Calculated properties

| formula | space group | system | functional | result |
|---|---|---|---|---|
| La<sub>3</sub>Ti<sub>2</sub>N<sub>6</sub>(1 0 1) slab | I4/mmm, No. 139 | 3.9 Å thick film | DFT (LDA) | E<sub>vac</sub> − E<sub>F</sub> 4.4 eV |
| HfZr<sub>2</sub>TiN<sub>4</sub>(1 1 0) slab | P4mm, No. 99 | 6.7 Å thick film | DFT-r2SCAN | E<sub>surf</sub> 1.5 J/m² |